First-principles data

Q: What does r2SCAN give for SrCu$_2$Al$_5$ in Immm?
A: The formation energy per atom is -0.32 eV/atom.

Task: estimate the r2SCAN result for Sc2Fe2In in C2/m.
Answer: net spin moment 0.00 μ_B/atom

Task: estimate the r2SCAN result for Y$_2$MgPd$_4$Ge$_3$ in P$\bar{4}$m2.
Answer: CIELAB lightness L* 75, CIELAB a* (+ red, − green) 2, b* 10 and CIE 1976 a,b chroma 11

Q: What does r2SCAN give for CaMgAg$_4$In$_2$ in R$\bar{3}$m?
A: The formation energy per atom is -0.23 eV/atom.

Q: What does r²SCAN+rVV10 give for CsCePdS$_3$ in P2$_1$/m?
A: The volume is 28.3 Å³ per atom.

Task: estimate the r²SCAN+U result for Mn$_3$TiO$_8$ in P6$_3$mc.
Answer: average net Bader charge per Mn atom 2.00 e, average net Bader charge per Ti atom 2.40 e and average net Bader charge per O atom -1.05 e

Task: estimate the r2SCAN result for La3PtIn in P21/m.
Answer: 5d-projected electron count per La site in the occupied bands 2.2, La 5d-band center vs. E$_F$ (occupied states) -1.73 eV, 4f-projected electron count per La site in the occupied bands 0.2, La 4f-band center vs. E$_F$ (occupied states) -1.74 eV, 5d-projected electron count per Pt site in the occupied bands 8.8 and Pt 5d-band center vs. E$_F$ (occupied states) -3.77 eV

Q: What does r2SCAN give for NbMn4Al in F-43m?
A: The B$_0$ is 115 GPa.

Task: estimate the r2SCAN result for YScB$_4$ in P6/mmm.
Answer: unscreened Drude plasma energy 5.28 eV, lowest bare plasma energy over all polarisations 4.95 eV, lowest bulk plasmon energy 18.69 eV, percentage of solar radiation absorbed by an opaque slab 52 %, visible light transmittance of a 10 nm film 43 % and width of the photon-energy range with hyperbolic dispersion 0.00 eV

Q: What does r²SCAN+SOC give for CsNaOsO$_4$ in I$\bar{4}$?
A: The valence-band spin splitting is 12 meV, the conduction-band spin splitting is 48 meV and the conduction-band spin-splitting coefficient α is 0.21 eV Å.

Q: What does r2SCAN give for Sc6MgSn in P4/mmm?
A: The average net Bader charge per Sc atom is 0.49 e, the average net Bader charge per Mg atom is -0.48 e and the average net Bader charge per Sn atom is -2.44 e.

Task: estimate the r2SCAN result for CeCuGa$_3$ in I4mm.
Answer: R at λ = 450 nm 55 %, R at λ = 550 nm 56 %, R at λ = 633 nm 58 % and R at λ = 650 nm 58 %